| compound | space group | case | functional | largest spin moment on one atom [μB] |
|---|---|---|---|---|
| monoclinic Mn2PCl | Cm, monoclinic | - | r²SCAN | 3.953 |
| tetragonal HfVO4 | P-4m2, tetragonal | - | r²SCAN | 1.100 |
| trigonal LiNiGaCl6 | P-31c, trigonal | same cell size and shape as LiPdGaCl6 | r²SCAN | 1.627 |
| tetragonal Zr9Ni2P4 | P4/mbm, tetragonal | - | GGA-PBE | 0.000 |